Simulation summary

Task: estimate the HSE06 result for S on Si's site near the interface of pseudomorphic Si0.75Ge0.25 on Si(001) (2.1 Å into the Si from interface 1, at a site bonded to 4 Si) (remark: one site in one model; shallow levels aren't counted).
Answer: stable charge state q at EF = EV (Si0.75Ge0.25) 2 e and stable charge state for the Fermi level at the Si0.75Ge0.25 conduction band minimum 0.00 e